tetragonal NbMoPt$_6$ (space group P4/mmm, No. 123) was studied in MVS, where its calculated bandgap energy equals 0.0 eV.